{"compound": "Lu1 Zn3", "space_group": "P6_3/mmc, No. 194", "method": "r²SCAN", "net spin moment [Bohr magnetons per atom]": 0.0}
{"compound": "C4 La1 Li1", "space_group": "P4/mmm, No. 123", "method": "r²SCAN", "atomic volume [Å3/atom]": 17}
{"compound": "Ir2 Mo1 O6", "space_group": "P312, No. 149", "method": "r²SCAN", "net spin moment [Bohr magnetons per atom]": 0.0}
{"compound": "F6 Pb1 Pt1", "space_group": "R-3, No. 148", "method": "r2SCAN+rVV10", "formation energy per atom [eV atom⁻¹]": -2.0}
{"compound": "Ga1 Rb1 S6 Sn2", "space_group": "P1, No. 1", "method": "r2SCAN+rVV10", "net spin moment [Bohr magnetons per atom]": 0.0}
{"compound": "Bi1 Mn3 P3 Sr3", "space_group": "Fmmm, No. 69", "method": "r²SCAN", "formation energy per atom [eV atom⁻¹]": -1.0}
{"compound": "Ca7 Ir2 Y1", "space_group": "Cm, No. 8", "method": "GGA-PBE", "atomic volume [Å3/atom]": 33}
{"compound": "H6 Sc2 Zr1", "space_group": "I4/mmm, No. 139", "method": "r²SCAN", "atomic volume [Å3/atom]": 9}
{"compound": "Cu1 O5 V1 Y1", "space_group": "P4mm, No. 99", "method": "a learned potential, on a structure that the potential relaxed and DFT didn't", "mean atomic volume of the structure optimised with a machine-learned potential and not with DFT [Å3/atom]": 13.22, "ΔE_f with both energy and relaxation from an ML potential instead of DFT [eV atom⁻¹]": -2.379, "MLIP energy above competing phases (MLIP-relaxed structure, no DFT relaxation) [meV per atom]": 239}
{"compound": "Ir1 Rh1 Ti6", "space_group": "Pm-3, No. 200", "method": "GGA-PBE", "density [g/cm^3]": 7.65, "E_hull (compound itself excluded from the hull) [meV per atom]": 27, "E_coh per atom [eV atom⁻¹]": 6.09, "N(E_F) [per eV per atom]": 1.59}
{"compound": "LiVI3", "space_group": "R3c", "method": "HSE", "calculated energy gap [eV]": 3.2}
{"compound": "Mg1 Se1", "space_group": "P4_2/mnm, No. 136", "lab value": "Mg1 Se1 (zinc blende, F-43m): band gap 4.05 eV (300 K)", "method": "HSE", "calculated energy gap [eV]": 3.6}